Computed values

According to r2SCAN, LaMo2O9Sb (space group C2/c) has an elastic constant (C46) of 0.8 GPa.
According to r2SCAN with spin–orbit coupling, VCoRhGa (space group F-43m) has a spin magnetisation of 0.45 T.
At the r2SCAN+rVV10 level, FrLaSe3Zn (space group Cmcm) shows a field gradient Vzz (Zn) of -4.64 ×10²¹ V/m², a field gradient's asymmetry (Zn) of 0.10, a quadrupole coupling size (Zn) of 13.7 MHz and a highest NQR line (Zn) of 4.10 MHz.
At the r2SCAN with spin–orbit coupling level, Ag3PO4 (space group I-42m) shows a r2SCAN gap with the coupling of 0.42 eV.
According to r2SCAN, WN2 (space group Fd-3m) has a mean Bader charge (W) of 2.64 e and a mean Bader charge (N) of -1.32 e.
At the r2SCAN level, Ge4O9Sn (space group C2) shows an electrons per atom (filled shells, Ge 4p) of 1.0, a band centre from the valence band top (filled shells, Ge 4p) of -5.05 eV, an electrons per atom (filled shells, O 2p) of 5.0 and a band centre from the valence band top (filled shells, O 2p) of -3.26 eV.
At the r2SCAN level, Al4Ca2Pt3Si (space group P-4m2) shows an electrons per atom (filled shells, Pt 5d) of 9.2, a band centre from the Fermi level (filled shells, Pt 5d) of -3.94 eV, an electrons per atom (filled shells, Al 3p) of 2.3, a band centre from the Fermi level (filled shells, Al 3p) of -3.62 eV, an electrons per atom (filled shells, Si 3p) of 3.1 and a band centre from the Fermi level (filled shells, Si 3p) of -3.82 eV.
According to r2SCAN, AgAu3Zn (space group P-1) has a resistivity times mean free path along worst axis of 13.2 ×10⁻¹⁶ Ω m².